We ran r²SCAN on Au substituting for Ag in Co3Ag (P-6m2) (1 in 9) (remark: doubtful: the cells may differ in a second way, such as a distortion that only some of them made, so their differences needn't come from the stated change) and found that its substitution energy is -0.39 eV.

When titanium at the zirconium position in Zr3Mo3N4 (R32, No. 155) (1 in 12) is calculated with GGA-PBEsol, the substitution energy is -0.05 eV.

When selenium at the phosphorus position in Mg2PN3 (Cmc21, No. 36) (1 in 6) is calculated with TM (remark: doubtful: it includes the strain energy of another functional's geometry), the substitution energy is 6.56 eV.

We ran r²SCAN on C substituting for Se in PdSe2 (Pa-3) (1 in 16) and found that its substitution energy is 3.45 eV.

We ran r2SCAN+rVV10 on iridium at the rhodium position in RhPt3 (I4/mmm, No. 139) (1 in 8) and found that its substitution energy is 0.32 eV.

We ran SOGGA on arsenic at the oxygen position in ordered Mg0.25Cd0.25Zn0.5O (I-4, No. 82) (1 in 16) (remark: doubtful: it includes the strain energy of another functional's geometry) and found that its substitution energy is 5.02 eV.

We ran PET-OMat-S (machine-learned potential) on Sb substituting for Cu in NaTl3Cu4Te2O12 (C2/m) (1 in 8) (remark: not the ground state) and found that its substitution energy is -0.84 eV.

When cadmium at the tungsten position in D019 WIr3 (1 in 6) is calculated with PET-OMat-S (machine-learned potential), the substitution energy is 1.92 eV.

We ran PET-OMat-S (machine-learned potential) on palladium at the gold position in Au12Ge (Im-3, No. 204) (1 in 24) and found that its substitution energy is -0.39 eV.

When lithium at the manganese position in TiVWMn (F-43m, No. 216) (1 in 8) is calculated with PET-OMat-S (machine-learned potential), the substitution energy is 1.95 eV.

We ran GGA-PBEsol on ruthenium at the cobalt position in Nb2CoNi3 (P63/mmc, No. 194) (1 in 6) and found that its substitution energy is 0.05 eV.

We ran LDA on carbon at the phosphorus position in CuPS (Pnma, No. 62) (1 in 8) (remark: doubtful: it includes the strain energy of another functional's geometry) and found that its substitution energy is 2.31 eV.